First-principles data

| formula | symmetry | case | functional | remark | surface formation energy [J m⁻²] |
|---|---|---|---|---|---|
| Ca3Zn2Ge3 (0 1 0) surface | Cmcm | - | r2SCAN | - | 0.60 |
| BaScCl5 (1 3 2) surface | C2/c | - | r2SCAN | perhaps lowered by a distortion | 0.16 |
| Fe2Co (1 0 2) surface | I4/mmm | - | r2SCAN | - | 2.82 |
| ordered CdTe0.8S0.2 (1 0 0) surface | Imm2 | - | r2SCAN+rVV10 | - | 0.38 |
| V3Si2O8 | Cmce | (011) surface | r2SCAN+rVV10 | - | 1.97 |
| TiNb2C | Cmmm | (041) surface | r2SCAN+rVV10 | - | 2.75 |
| Ra12CaAu7 | R-3 | (0001) surface | r2SCAN | - | 0.40 |
| Y4Pt3Ga (2 1 -1) surface | Pm | - | r2SCAN | - | 1.21 |
| Zr2Be2Pb | P4/mbm | (001) surface | r2SCAN | - | 1.93 |
| Hf4SnN3 (10-12) surface | P6_3/mmc | - | r2SCAN | - | 1.77 |
| TiReB (1 5 0) surface | Cmcm | - | r2SCAN | - | 3.43 |
| Sm2BeGa2O7 (1 0 2) surface | P-42_1m | - | r2SCAN | perhaps lowered by a distortion | 1.46 |
| Sr3Ga2O6 (11-26) surface | R-3c | - | r2SCAN | - | 1.12 |
| Ba4Ta2O9 (11-20) surface | P321 | - | r2SCAN | - | 0.79 |
| Co7NiSi16 | Fm-3m | (110) surface, no spin | r2SCAN | - | 1.92 |
| P4O8 (1 1 -1) surface | C2/c | - | r2SCAN+rVV10 | - | 0.14 |
| TmTi2Pd9 (0 0 1) surface | P4/mmm | - | r2SCAN | - | 1.82 |
| CO2 (1 0 0) surface | Pa-3 | - | r2SCAN+rVV10 | - | 0.14 |
| BaMgTe2 | Pnma | (100) surface | r2SCAN | - | 0.45 |
| Cd2Ge2SbAs3 (3 0 -1) surface | C2 | - | r2SCAN+rVV10 | - | 0.67 |
| AgCd8In15Br32 (1 0 0) surface | Cm | - | r2SCAN | - | 0.10 |
| MgTiPt2 (1 1 1) surface | Fm-3m | - | r2SCAN | - | 1.50 |
| Hf2Al4C5 (0001) surface | R-3m | - | r2SCAN | - | 1.17 |
| Ba12PtAu6 (1 1 0) surface | Im-3 | - | r2SCAN | perhaps lowered by a distortion | 0.29 |